First-principles data

## FeCoAs$_{4}$ (space group P2/m, No. 10)
PBEsol+DMFT results
largest lasting moment of a d shell in the paramagnet: 0.375 μB
largest instantaneous moment of a d shell: 1.644 μB

## Pb$_{4}$SnSeTe$_{4}$ (space group I4mm, No. 107), (110) slab, 12.7 Å thin film
r²SCAN results
electron affinity: 3.50 eV